wurtzite GaN (space group P63mc), Nb on Ga's site, charge 0, spin 1, about C3v symmetry, nucleus: N with 4 Ga at 1.94 to 1.95 Å, 4.44 Å from the atom with the most spin, mean of 6 alike by HSE06 -> principal component of A(¹⁴N) with the smallest absolute value 0.64 MHz, nitrogen-14 hyperfine interaction tensor eigenvalue with the middle absolute value 0.69 MHz, ¹⁴N hyperfine A-tensor eigenvalue with the largest absolute value 0.95 MHz, core contribution to A_iso(¹⁴N) -0.04 MHz
AlN (aluminium nitride), Zn(Al)-V(Al) associate, charge 0, spin 1, about Cs symmetry, nucleus: N with 2 Al at 1.85 Å and 1 Zn at 1.98 Å, 3.51 Å from the atom with the most spin by HSE06 (remark: the ground state is unsure; may be spin-contaminated) -> principal component of A(¹⁴N) with the smallest absolute value 6.99 MHz, nitrogen-14 hyperfine interaction tensor eigenvalue with the middle absolute value 7.30 MHz, ¹⁴N hyperfine A-tensor eigenvalue with the largest absolute value -45.8 MHz, core contribution to A_iso(¹⁴N) 17.4 MHz
h-boron nitride (space group P63/mmc), O(N)-Si(B) associate, at the measured lattice, charge +1, spin 1/2, about Cs symmetry, nucleus: N with 3 B at 1.45 to 1.46 Å, 2.91 Å from the atom with the most spin by HSE06 -> principal component of A(¹⁴N) with the smallest absolute value 11.8 MHz, nitrogen-14 hyperfine interaction tensor eigenvalue with the middle absolute value 11.9 MHz, ¹⁴N hyperfine A-tensor eigenvalue with the largest absolute value 27.3 MHz, core contribution to A_iso(¹⁴N) -4.72 MHz